{"compound": "glassy zirconium magnesium lanthanum oxynitride (Mg/(Zr+Mg+La) = 0.29, La/(Zr+Mg+La) = 0.14, N/(N+O) = 0.5)", "method": "r²SCAN+rVV10", "remark": "a learned potential made the glass; this method failed its lab check; its conductivities tend to be low", "Allen-Feldman thermal conductivity at 300 K [W/(m K)]": 0.900, "thermal diffusivity at 300 K [mm²/s]": 0.391}
{"compound": "amorphous Ti38Zr33Nb29 oxide", "method": "r²SCAN+rVV10", "remark": "a learned potential made the glass; this method failed its lab check; its conductivities tend to be low", "Allen-Feldman thermal conductivity at 300 K [W/(m K)]": 1.02, "thermal diffusivity at 300 K [mm²/s]": 0.410}
{"compound": "glassy aluminum silicon oxynitride (Si/(Al+Si) = 0.45, N/(N+O) = 0.06)", "method": "r²SCAN+rVV10", "remark": "a learned potential made the glass; this method failed its lab check; its conductivities tend to be low", "Allen-Feldman thermal conductivity at 300 K [W/(m K)]": 1.10, "thermal diffusivity at 300 K [mm²/s]": 0.534}
{"compound": "glassy Al0.63P0.3Si0.07O1.83", "method": "r²SCAN+rVV10", "remark": "a learned potential made the glass; this method failed its lab check; its conductivities tend to be low", "Allen-Feldman thermal conductivity at 300 K [W/(m K)]": 1.03, "thermal diffusivity at 300 K [mm²/s]": 0.476}